At the DFT-r2SCAN level, Hf7NbRh2Zn2 in I4/mmm (far pair) shows a minimum distance between the two niobium atoms of 5.716 angstrom.